Computed values

According to r2SCAN, karrooite (MgTi2O5) [Cmcm, No. 63] has a static dielectric constant κ of 23.2. Experimentally, it has a static permittivity of 16 (pseudobrookite type, ceramic, 293 K, at 1 MHz). According to r2SCAN, orthorhombic Ba3Be4Si4B4O21 [Pmn21, No. 31] has a static dielectric constant κ of 9.2.